Calculated properties

formula & system & method & combined IAO charge of all outer-sphere H2O molecules [e] \\
\hline
aqueous [Fe(C3H6NO3)(H2O)4]²⁺ & octahedral, sextet, ligand bound by 1 alcohol O and 1 carboxyl O, protonated at amine N; ligand, in any protonation state: L-serinate & ωB97M-V/SMD//B3LYP-D4 with 12 explicit outer waters & 0.50 \\
aqueous [Fe(C$_3$H$_2$O$_4$)(OH)(H$_2$O)$_3$] complex & octahedral, sextet, ligand bound by 2 carboxyl O; ligand, in any protonation state: malonate & ωB97M-V/SMD//B3LYP-D4 with 12 explicit outer waters & 0.16 \\
[CeF7]³⁻(aq) & capped octahedral, singlet & ωB97M-V/SMD//B3LYP-D4 with 12 explicit outer waters & -0.68 \\
aqueous [Ni(CH2N5)(OH)(H2O)4] & octahedral, triplet, ligand bound by 1 ring N; ligand, in any protonation state: 5-aminotetrazolate & ωB97M-V/SMD//B3LYP-D4 with 12 explicit outer waters & -0.14 \\
[TaF(OH)$_5$]− in water & geometry: octahedral, multiplicity: 1 & ωB97M-V/SMD//B3LYP-D4 with 12 explicit outer waters & -0.22 \\
dication [Ru(NH$_3$)$_2$(H$_2$O)$_4$]²⁺ in water & geometry: octahedral, multiplicity: 1 & ωB97M-V/SMD//B3LYP-D4 with 12 explicit outer waters & 0.46 \\
[MoO$_2$Cl$_2$(OH)]2- (solvent: water) & trigonal bipyramidal, doublet & ωB97M-V/SMD//B3LYP-D4 with 12 explicit outer waters & -0.46 \\
aqueous [Ru(NH3)(H2O)5]⁴⁺ & octahedral, triplet & ωB97M-V/SMD//B3LYP-D4 with 12 explicit outer waters & 1.26 \\
aqueous [Sb(C$_3$H$_2$O$_4$)(OH)(H$_2$O)$_2$] complex & square pyramidal, singlet, ligand bound by 2 carboxyl O; ligand, in any protonation state: malonate & ωB97M-V/SMD//B3LYP-D4 with 12 explicit outer waters & 0.01 \\
dication [Ce(C$_2$HO$_4$)(H$_2$O)$_7$]²⁺ in water & capped square antiprismatic, doublet, ligand bound by 2 carboxyl O, protonated at carboxyl O; ligand, in any protonation state: oxalate & ωB97M-V/SMD//B3LYP-D4 with 12 explicit outer waters & 0.52 \\
[Pb(HO$_2$)$_3$(H$_2$O)]− in water & seesaw, singlet, ligand bound by 3 O, protonated at O ×3; ligand, in any protonation state: peroxide & ωB97M-V/SMD//B3LYP-D4 with 12 explicit outer waters & -0.38 \\
dication [Zr(H$_3$SiO$_4$)(OH)(H$_2$O)$_6$]²⁺ in water & dodecahedral, singlet, ligand bound by 1 O, protonated at O ×3; ligand, in any protonation state: silicate & ωB97M-V/SMD//B3LYP-D4 with 12 explicit outer waters & 0.75 \\
[WCl$_6$]− in water & octahedral, spin multiplicity 2 & ωB97M-V/SMD//B3LYP-D4 with 12 explicit outer waters & -0.08 \\
aqueous-phase [Cu(C$_3$H$_6$NO$_2$)(H$_2$O)$_3$]+ & square pyramidal, doublet, ligand bound by 1 amine N and 1 carboxyl O; ligand, in any protonation state: L-alaninate & ωB97M-V/SMD//B3LYP-D4 with 12 explicit outer waters & 0.32 \\
aqueous [Si(C2O4)2(OH)(H2O)]⁻ & octahedral, singlet, ligand bound by 4 carboxyl O; ligand, in any protonation state: oxalate & ωB97M-V/SMD//B3LYP-D4 with 12 explicit outer waters & 0.06 \\
aqueous [Cu(C5H5N)(H2O)4]²⁺ & square pyramidal, doublet, ligand bound by 1 ring N; ligand, in any protonation state: pyridine & ωB97M-V/SMD//B3LYP-D4 with 12 explicit outer waters & 0.55 \\
[SbCl$_2$(OH)$_2$]− in water & SS-4 geometry, singlet spin state & ωB97M-V/SMD//B3LYP-D4 with 12 explicit outer waters & -0.21 \\
aqueous [As(H$_2$PO$_4$)(OH)$_2$] complex & trigonal pyramidal, singlet, ligand bound by 1 phosphoryl O, protonated at phosphoryl O ×2; ligand, in any protonation state: phosphate & ωB97M-V/SMD//B3LYP-D4 with 12 explicit outer waters & 0.08 \\
[VO(O$_2$)(OH)$_2$]− in water & roughly square pyramidal, singlet, ligand bound by 2 O; ligand, in any protonation state: peroxide & ωB97M-V/SMD//B3LYP-D4 with 12 explicit outer waters & -0.14 \\
[Sb(C$_6$H$_4$O$_2$)(OH)$_2$]− in water & seesaw, singlet, ligand bound by 2 phenolic O; ligand, in any protonation state: catecholate & ωB97M-V/SMD//B3LYP-D4 with 12 explicit outer waters & -0.42 \\
dication [In(H$_2$NSO$_3$)(H$_2$O)$_5$]²⁺ in water & octahedral, singlet, ligand bound by 1 amide N; ligand, in any protonation state: sulfamate & ωB97M-V/SMD//B3LYP-D4 with 12 explicit outer waters & 0.71 \\
aqueous [Ga(C$_3$H$_2$O$_4$)(OH)(H$_2$O)$_3$] complex & octahedral, singlet, ligand bound by 2 carboxyl O; ligand, in any protonation state: malonate & ωB97M-V/SMD//B3LYP-D4 with 12 explicit outer waters & 0.13 \\
aqueous [TiO(CHO$_2$)(OH)(H$_2$O)$_3$] complex & octahedral, singlet, ligand bound by 1 carboxyl O; ligand, in any protonation state: formate & ωB97M-V/SMD//B3LYP-D4 with 12 explicit outer waters & 0.11 \\
aqueous [Cu(CH$_3$O$_3$S)(H$_2$O)$_3$] complex & roughly tetrahedral, singlet, ligand bound by 1 sulfuryl O; ligand, in any protonation state: methanesulfonate & ωB97M-V/SMD//B3LYP-D4 with 12 explicit outer waters & 0.02 \\
aqueous [Zn(C$_3$H$_2$O$_4$)(H$_2$O)$_4$] complex & octahedral, singlet, ligand bound by 2 carboxyl O; ligand, in any protonation state: malonate & ωB97M-V/SMD//B3LYP-D4 with 12 explicit outer waters & 0.15 \\
aqueous [TeOF5(OH)]²⁻ & pentagonal bipyramidal, singlet & ωB97M-V/SMD//B3LYP-D4 with 12 explicit outer waters & -0.30 \\
aqueous [Al(HO2)2(H2O)4]⁺ & octahedral, singlet, ligand bound by 2 O, protonated at O ×2; ligand, in any protonation state: peroxide & ωB97M-V/SMD//B3LYP-D4 with 12 explicit outer waters & 0.38 \\
[TaOF(OH)$_4$]2- (solvent: water) & geometry: octahedral, multiplicity: 1 & ωB97M-V/SMD//B3LYP-D4 with 12 explicit outer waters & -0.61 \\
aqueous-phase [Cu(NH$_3$)$_2$]+ & linear geom., spin mult. 1 & ωB97M-V/SMD//B3LYP-D4 with 12 explicit outer waters & 0.07 \\
aqueous-phase [Cd(NO$_3$)(H$_2$O)$_5$]+ & octahedral, singlet, ligand bound by 1 O; ligand, in any protonation state: nitrate & ωB97M-V/SMD//B3LYP-D4 with 12 explicit outer waters & 0.38 \\
aqueous [Si(C2H3O2)(OH)3] & tetrahedral, singlet, ligand bound by 1 carboxyl O; ligand, in any protonation state: acetate & ωB97M-V/SMD//B3LYP-D4 with 12 explicit outer waters & 0.14 \\
aqueous [ZrCl(OH)$_3$(H$_2$O)$_2$] complex & geometry: octahedral, multiplicity: 1 & ωB97M-V/SMD//B3LYP-D4 with 12 explicit outer waters & 0.14 \\